MgHfO3 [R3c] was studied in r²SCAN (remark: signs depend on the cell's orientation), where its piezoelectric strain coefficient (d15) equals 6.2 pC/N, its piezoelectric strain coefficient (d22) equals 2.0 pC/N, its piezoelectric strain coefficient (d31) equals -1.5 pC/N and its piezoelectric strain coefficient (d33) equals -0.2 pC/N.